Crystal, Case, Functional, Remark, Result
"OH-terminated SiO2(101) (α-cristobalite, single silanols, 4.9 OH nm⁻²)", "etch step (*O)2ZrF2 + H2O(g) → (*O)ZrF2(OH)···*OH (H2O adding across the Zr-O back bond; once the site has reacted with 1 HF; Zr in place of the reacting Si atom; the site also has a dative bond to *OH), computational cell spanning 1.63 nm² in the surface plane", HSE06-D3(BJ)//r2SCAN+rVV10, -, "theoretical initial thin-slab band gap including surface states 7.48 eV; E_HOMO (slab, before reaction, vs. vacuum) -9.22 eV; LUMO level of the slab before the etch step (E_vac = 0) -1.73 eV; theoretical energy gap E_g of the thin slab with its surface states at the transition state 7.32 eV; theoretical band gap of the thin slab with adsorbed products, including surface states 7.37 eV"
"Si(100)-(2×1), with one H on each dimer atom", "reaction Si-H* + SiH3(NSi2H6) → Si-NSi2H6* + SiH4 (ligand's swap with surface hydrogen), 1.18 nm² cell", HSE06-D3(BJ)//r2SCAN+rVV10, "its k-points omit Γ, so the gap may be too wide; the saddle covers only part of the step", theoretical band gap E_g of the thin slab with surface states at the transition-state geometry 1.96 eV
β-Si3N4(0001) with 6.0 OH and 6.0 NH per nm², "etch step (*N)2(*NH)Si(OH) + H2O(g) → (*N)2Si(OH)2···*NH2 (H2O adding across the Si-N back bond (to *NH), with a neighbouring group of the surface as the proton's relay), 1.50 nm² cell", HSE06-D3(BJ)//r2SCAN+rVV10, "one edge is a state of the slab's back; the surface is metastable, as it has a lower form", "theoretical initial thin-slab band gap including surface states 5.02 eV; E_HOMO (slab, before reaction, vs. vacuum) -7.26 eV; LUMO level of the slab before the etch step (E_vac = 0) -2.24 eV; theoretical energy gap E_g of the thin slab with its surface states at the transition state 4.99 eV; theoretical band gap of the thin slab with adsorbed products, including surface states 5.02 eV"
H/Ge(100)-(2×1) with H-Ge-Ge-H dimers, "etch step (*Ge)2(*GeH)GeH + HF(g) + NH3(g) → (*Ge)2(*GeH)GeF + H2(g) + NH3(g) (HF replacing H, with NH3 as the proton's relay), computational cell spanning 1.28 nm² in the surface plane", HSE06-D3(BJ)//r2SCAN+rVV10, "its k-points omit Γ, so the gap may be too wide", "theoretical initial thin-slab band gap including surface states 1.74 eV; E_HOMO (slab, before reaction, vs. vacuum) -5.11 eV; LUMO level of the slab before the etch step (E_vac = 0) -3.36 eV; theoretical energy gap E_g of the thin slab with its surface states at the transition state 1.76 eV; theoretical thin-slab band gap including surface states after the reaction step and removal of any gaseous product 1.75 eV; highest occupied energy level of the slab relative to vacuum after the reaction step and removal of any gaseous product -5.42 eV"